First-principles data

HSE06 predicts that N on S's site in Zn4Se3S (space group P-43m) has a (0/-) CTL above the VBM of 0.12 eV and a (0/-) CTL below the CBM of 2.46 eV.
HSE06 gives substitutional chlorine on the oxygen site in K2NiF4-type Ca2SiO4 (reduced coordinates (0, 0, 0.16), position 4e) a (+/0) CTL above the VBM of 6.09 eV and a (+/0) CTL below the CBM of 0.04 eV.
r2SCAN+rVV10 with HSE06 band edges gives Ga vacancy in GaTeCl (space group Pnnm) (remark: further charges may be stable) a (+/0) CTL above the VBM of 0.54 eV, a (+/0) CTL below the CBM of 2.49 eV, a (0/-) CTL above the VBM of 1.27 eV, a (0/-) CTL below the CBM of 1.75 eV, a (-/2-) CTL above the VBM of 2.08 eV and a (-/2-) CTL below the CBM of 0.95 eV.
r2SCAN with HSE06 band edges gives a lithium interstitial defect in Y2(CO3)3 (space group I2_13) (remark: further charges may be stable) a no-phonon line energy for hole trapping by the defect in charge state 0 of 5.88 eV, a structural relaxation energy after a defect of charge 0 captures a hole of 2.68 eV, an average phonon energy for hole capture in charge state 0 of 98 meV, a classical barrier for nonradiative hole capture in charge state 0 of 0.95 eV, an emission peak energy for radiative hole capture in charge state 0 of 3.20 eV and a 300 K emission peak width (FWHM) for capture of a VBM hole by the 0 charge state of 1.23 eV.
r2SCAN with HSE06 band edges predicts that substitutional phosphorus on the nitrogen site in alpha-Si3N4 (space group P31c) (6c site at fractional coordinates (0.0, 0.69, 0.04), growth optimized for forming this defect) has a defect formation energy at mid-gap of 3.07 eV.
r2SCAN with HSE06 band edges gives substitutional aluminum on the magnesium site in magnesium copper arsenide (MgCuAs) (space group P4/nmm) (at the allowed chemical potentials that minimize its formation energy) (remark: further charges may be stable) a defect formation energy at mid-gap of 1.39 eV.
r2SCAN with HSE06 band edges predicts that Zn on Y's site in cubic Y2O3 (space group Ia-3) (site 24d at 0.28 0 0.25) has a number of unpaired electrons in the +3 charge state of 2, a number of unpaired electrons in the 0 charge state of 1 and a number of unpaired electrons in the -1 charge state of 0.00.
r2SCAN+rVV10 with HSE06 band edges predicts that interstitial selenium in ordered Mg0.75Hg0.25Se (space group Pmn2_1) (at the allowed chemical potentials that minimize its formation energy) (remark: further charges may be stable) has a defect formation energy at mid-gap of 1.19 eV.